Computed values

| Compound | Symmetry | Case | Functional | Remark | Result |
|---|---|---|---|---|---|
| CuPt-ordered InP₀.₅As₀.₅ | - | (0001) plane strained biaxially by +2%, remaining dimensions unchanged | MACE-MPA-0 (machine-learned potential) | - | lowest Γ-point phonon frequency excluding acoustic modes (imaginary reported as negative) 54.09 cm^-1 |
| Al2 Cu1 Rh1 | P4/mmm, No. 123 | - | PET-OMAD-S (machine-learned potential) | - | lowest Γ-point phonon frequency excluding acoustic modes (imaginary reported as negative) 133.3 cm^-1 |
| C3 Si2 Sn1 | P3m1, No. 156 | - | PBEsol | - | lowest Γ-point phonon frequency excluding acoustic modes (imaginary reported as negative) 131.2 cm^-1; average electronic part of the relative permittivity 7.894 |
| CuPt-ordered GaP₀.₅As₀.₅ | - | uniaxial strain ε = +1.5% along [0001] | GFN1-xTB (tight binding) | - | lowest Γ-point phonon frequency excluding acoustic modes (imaginary reported as negative) 60.54 cm^-1 |
| B2 AlPd | Pm-3m | +1.6% uniaxial strain along [110], other dimensions held | PET-OMAD-S (machine-learned potential) | - | lowest Γ-point phonon frequency excluding acoustic modes (imaginary reported as negative) 216.9 cm^-1 |
| LiIrGa2 | Fm-3m | - | r2SCAN | - | lowest Γ-point phonon frequency excluding acoustic modes (imaginary reported as negative) 144.6 cm^-1 |
| C2 Nb1 Ti1 | P6̄m2, No. 187 | - | PET-OMat-S (machine-learned potential) | - | lowest Γ-point phonon frequency excluding acoustic modes (imaginary reported as negative) 144.2 cm^-1 |
| Al1 As1 B1 N1 | R3m, No. 160 | - | PBEsol | - | lowest Γ-point phonon frequency excluding acoustic modes (imaginary reported as negative) 151.2 cm^-1 |
| AlBN2 | P3m1 | +2.4% uniaxial strain along [0001] | PBEsol | - | lowest Γ-point phonon frequency excluding acoustic modes (imaginary reported as negative) 301.4 cm^-1; average electronic part of the relative permittivity 5.027; long-wavelength refractive index n∞ averaged over polarisation directions 2.242 |
| Cd5 Pd5 Sr2 | P6̄m2, No. 187 | - | PET-OMAD-S (machine-learned potential) | - | lowest Γ-point phonon frequency excluding acoustic modes (imaginary reported as negative) 22.82 cm^-1 |
| Zn3S2Se | I-4m2 | - | Stillinger-Weber (force field) | - | lowest Γ-point phonon frequency excluding acoustic modes (imaginary reported as negative) 102.8 cm^-1 |
| LaCuOTe | P4/nmm | - | PBE | - | lowest Γ-point phonon frequency excluding acoustic modes (imaginary reported as negative) 23.25 cm^-1 |
| beta-PbO2 | P42/mnm | +1.6% uniaxial strain along [110] | WC | - | lowest Γ-point phonon frequency excluding acoustic modes (imaginary reported as negative) -76.87 cm^-1 |
| Br1 Cu1 H1 Li1 | R3m, No. 160 | - | PBE | - | lowest Γ-point phonon frequency excluding acoustic modes (imaginary reported as negative) 106.1 cm^-1; average electronic part of the relative permittivity 4.266 |
| Al4 B1 N6 Sc1 | P3m1, No. 156 | - | SevenNet-0 (machine-learned potential) | - | lowest Γ-point phonon frequency excluding acoustic modes (imaginary reported as negative) 76.30 cm^-1 |
| Al1 O3 Y1 | R3̄c, No. 167 | - | PBEsol | doubtful | lowest Γ-point phonon frequency excluding acoustic modes (imaginary reported as negative) 12.42 cm^-1 |
| Nb1 S4 Sb1 | I4̄, No. 82 | - | MACE-MPA-0 (machine-learned potential) | - | lowest Γ-point phonon frequency excluding acoustic modes (imaginary reported as negative) -26.81 cm^-1 |
| MoSi2-type Cr₂Al | - | uniaxial strain ε = +1% along [110] | PBE | - | lowest Γ-point phonon frequency excluding acoustic modes (imaginary reported as negative) 209.3 cm^-1 |
| Mn1 Sn3 Te4 | Pm3̄m, No. 221 | - | SevenNet-0 (machine-learned potential) | not the ground state | lowest Γ-point phonon frequency excluding acoustic modes (imaginary reported as negative) -81.96 cm^-1 |
| Ca2 O4 Sn1 | Pbam, No. 55 | - | PET-MAD-S 1.6+D3(BJ) (machine-learned potential) | - | lowest Γ-point phonon frequency excluding acoustic modes (imaginary reported as negative) 107.1 cm^-1 |
| ordered MgSn₀.₅Si₀.₅N₂ | I4̄, No. 82 | - | PET-OMat-S+D3(BJ) (machine-learned potential) | - | lowest Γ-point phonon frequency excluding acoustic modes (imaginary reported as negative) 222.3 cm^-1 |
| ordered Ta₀.₅Nb₀.₅P | Imm2, No. 44 | ε = +1% along [100], all other strain components zero | MACE-MPA-0 (machine-learned potential) | - | lowest Γ-point phonon frequency excluding acoustic modes (imaginary reported as negative) 118.7 cm^-1 |
| Li4NaF5 | I4/mmm | - | PBEsol | - | lowest Γ-point phonon frequency excluding acoustic modes (imaginary reported as negative) 106.4 cm^-1 |
| B1 N1 | - | atomically thin sheet, isotropic in-plane strain of +2.4% | PET-OMat-S+D3(BJ) (machine-learned potential) | - | lowest Γ-point phonon frequency excluding acoustic modes (imaginary reported as negative) 794.7 cm^-1 |